1. product complex of the vapor-phase ligand redistribution Ti(CH$_3$)$_3$F + Al(CH$_3$)$_3$ → Ti(CH$_3$)$_4$ + Al(CH$_3$)$_2$F, spin multiplicity 1: ωB97X-D3(BJ) Ti-F distance (bond that the reaction breaks) 1.96 Å, Ti-F Mayer bond order (bond that the reaction breaks) 0.43, Al-C distance (bond that the reaction breaks) 2.05 Å, Al-C Mayer bond order (bond that the reaction breaks) 0.72, Ti-C distance (bond that the reaction forms) 2.48 Å, Ti-C Mayer bond order (bond that the reaction forms) 0.40
2. ligand-transfer intermediate in the gas-phase reaction ReF$_6$ + TiCl$_4$ → ReClF$_5$ + TiCl$_3$F, doublet, with both the old and the new bonds: ωB97X-D3(BJ) Ti-F distance (bond that the reaction forms) 2.01 Å, Ti-F Mayer bond order (bond that the reaction forms) 0.35
3. first-order saddle point on the gas-phase protolysis pathway from TiF$_4$ + CH$_3$SH to Ti(CH$_3$S)F$_3$ + HF, on the singlet surface: ωB97X-D3(BJ) Ti-F distance (breaking bond) 2.08 Å, Ti-F Mayer bond order (breaking bond) 0.44, H-S distance (breaking bond) 1.63 Å, H-S Mayer bond order (breaking bond) 0.49, Ti-S distance (forming bond) 2.44 Å, Ti-S Mayer bond order (forming bond) 0.81
4. protolytic elimination of HI from TiF$_2$I$_2$ + HF to form TiF$_3$I in the gas phase: ωB97X-D3(BJ) Ti-F distance (new bond in the first product) 1.74 Å, Ti-F Mayer bond order (new bond in the first product) 1.01, Hirshfeld charge on the Ti in the first product 0.66 e, H-I distance (new bond in the second product) 1.61 Å, H-I Mayer bond order (new bond in the second product) 0.99